DD-PBE0 predicts that RbCN (R3m) has a median ħω of optical transitions of 15.02 eV. WC gives TaZrInAl (P4mm) an electronic DOS in a window of about ±0.4 eV centered on the Fermi energy of 0.536 states/eV per atom.